Computed values

With r²SCAN, we obtain for TbNi2Ge2 [I4/mmm] (face: (0 0 1)) a (001) surface energy (lowest-energy termination) of 1.21 J m⁻² and a work function of the most stable (001) termination of 4.48 eV.
With r²SCAN, we obtain for Ti2GaN [P63/mmc] (face: (0 0 1)) a (001) surface energy (lowest-energy termination) of 1.95 J m⁻² and a work function of the most stable (001) termination of 4.20 eV.
Calculations on tetragonal CuZn2GaTe4 [I-42m, tetragonal] (face: (0 0 1)) with r²SCAN yield a (001) surface energy (lowest-energy termination) of 0.39 J m⁻².
With r²SCAN, we obtain for hexagonal Sc3InN2 [P63/mmc, hexagonal] (face: (0 0 1)) a (001) surface energy (lowest-energy termination) of 1.03 J m⁻² and a work function of the most stable (001) termination of 4.38 eV.
Calculations on VCo2B4 [Immm] (face: (0 0 1)) with r²SCAN yield a (001) surface energy (lowest-energy termination) of 2.79 J m⁻² and a work function of the most stable (001) termination of 5.12 eV.
With r2SCAN+rVV10, we obtain for kesterite Cu2ZnGeS4 a (001) surface energy (lowest-energy termination) of 0.783 J m⁻² and a work function of the most stable (001) termination of 5.77 eV.
Calculations on hexagonal Os2B3 [P63/mmc, hexagonal] (face: (0 0 1)) with r²SCAN yield a (001) surface energy (lowest-energy termination) of 3.49 J m⁻² and a work function of the most stable (001) termination of 4.61 eV.
Calculations on tetragonal Sc3MgAg4 [P4/mmm, tetragonal] (face: (0 0 1)) with r²SCAN yield a (001) surface energy (lowest-energy termination) of 0.77 J m⁻² and a work function of the most stable (001) termination of 3.44 eV.
Calculations on tetragonal Cu2ZnSnS4 [I-42m, tetragonal] (face: (0 0 1)) with r2SCAN+rVV10 yield a (001) surface energy (lowest-energy termination) of 0.56 J m⁻².
Calculations on tetragonal Nb5GaSn2 [I4/mcm, tetragonal] (face: (0 0 1)) with r2SCAN+rVV10 yield a (001) surface energy (lowest-energy termination) of 1.51 J m⁻² and a work function of the most stable (001) termination of 4.53 eV.
With r2SCAN+rVV10, we obtain for tetragonal Mg2CdZnS4 [I-42m, tetragonal] a (001) surface energy (lowest-energy termination) of 0.892 J m⁻².
Calculations on chalcopyrite CuBS2 with r2SCAN+rVV10 yield a (001) surface energy (lowest-energy termination) of 0.727 J m⁻².